At the r2SCAN level, Sn on Ga's site with added F near the interface of amorphous SiO2 on amorphous InGaZnO4 (model 2) (2.5 Å into the amorphous InGaZnO4 from interface 1) (remark: one site in one model; one charge is only metastable; includes a wider rearrangement of the stack; the same calculation in HSE06 missed its lab check) shows a transition level above valence band of amorphous InGaZnO4 (+1/0) of -2.67 eV.